| Compound | Space group | Method | Remark | Average altermagnetic spin splitting (HSE06) [eV] |
|---|---|---|---|---|
| Cr1 Fe1 H2 O4 | Cc, monoclinic | a study of an altermagnet's splitting in HSE06 (with r²SCAN+U's k-mesh correction) | from a coarse k-mesh | 0.044 |
| Mg1 Mn1 Sb2 Sr1 | C2, monoclinic | a test of r²SCAN's magnetic order (no splitting calculated) | - | 0.000 |
| Ge1 Mg4 Ni2 O8 | I4/mmm, tetragonal | a study of an altermagnet's splitting in HSE06 (with r²SCAN+U's k-mesh correction) | from a coarse k-mesh | 0.063 |
| Cl4 Mn1 Zn1 | Fdd2, orthorhombic | a study of an altermagnet's splitting in HSE06 (with r²SCAN+U+rVV10's k-mesh correction) | - | 0.086 |